Q: What does PBEsol give for Al substituting for Ge (site 1 of 3) in La2Ni3PtGe4 (space group C222) (1 in 12)?
A: The N(E) within ~0.4 eV of EF is 0.615 states/eV per atom.

Q: What does PBEsol give for neutral antisite vanadium on the zirconium sublattice in Zr2VCo3 (space group R-3m) (simulation box of 24 atoms)?
A: The N(E) within ~0.4 eV of EF is 1.062 states/eV per atom, the degree of spin polarisation around EF is 2.76 %, the total spin moment ms of the cell is 1.85 μB and the maximum site-projected spin moment is 1.207 μB.

Task: estimate the PBEsol result for substitutional titanium on the zirconium site in HfZrIr4Zn2 (space group P4/mmm) (1/4 substitution) (remark: doubtful).
Answer: N(E) within ~0.4 eV of EF 0.197 states/eV per atom

Task: estimate the r2SCAN result for YSc2N3 (space group P2_1/m).
Answer: mean atomic volume 12.5 Å³ per atom

Q: What does WC give for a (110) slab of BaYIn2 (space group P4/mmm) (13.8 Å thick layer)?
A: The work function is 3.12 eV.

Task: estimate the HISS result for Au4InGa2 (space group R-3m).
Answer: theoretical energy band gap 0.00 eV

Q: What does vdW-DF3-opt2 give for the (100) surface of CsAlTe2 (space group I4/mcm) (13.5 Å film)?
A: The conduction band minimum below the vacuum level is 3.25 eV.

Task: estimate the SG4 result for Zr substituting for Hf in MgHfPd2 (space group Fm-3m) (1 in 8).
Answer: substitution energy 0.08 eV

Q: What does HSE06 give for a (311) slab of body-centered cubic gold (9.3 Å thick layer) (remark: doubtful: it includes the strain energy of another functional's geometry)?
A: The surface energy σ is 0.92 J/m^2.
Experiment gives Au (Fm-3m) a mean surface energy of 1.4 J/m² (solid-vapor).

Task: estimate the PBEsol result for substitutional copper on the platinum site in Ta5VPt2 (space group P-4m2) (1/8 substitution).
Answer: N(E) within ~0.4 eV of EF 1.020 states/eV per atom, degree of spin polarisation around EF 1.50 %, total spin moment ms of the cell 0.709 μB and maximum site-projected spin moment 0.173 μB

Task: estimate the HISS result for AgZnGa (space group I4mm).
Answer: theoretical energy band gap 0.00 eV

Q: What does HSE06 give for a neutral silicon interstitial in SrLaSi3 (space group Cmcm) (relative to the pure elements, supercell of 30 atoms) (remark: doubtful: it includes the strain energy of another functional's geometry)?
A: The ΔEf is 2.58 eV.

Task: estimate the r2SCAN result for substitutional silicon on the arsenic site in K2Ca2PAs (space group P4mm) (1/4 substitution).
Answer: lattice constant a 5.058 angstrom, lattice parameter c 7.650 angstrom, average distance from the dopant site to its 5 nearest neighbors 3.070 angstrom and volume change per atom 1.020 %

Task: estimate the PBEsol result for HfTa4Nb5 (space group P4/mmm).
Answer: mean atomic volume 18.0 Å³ per atom

Q: What does PBEsol+D3(BJ)-ATM give for Ti2IrAl8 (space group P4/mmm)?
A: The mean atomic volume is 15.4 Å³ per atom.

Task: estimate the PBEsol result for Ag substituting for Al in MgAl2O4 (space group I41/amd) (1 in 8).
Answer: substitution energy 8.81 eV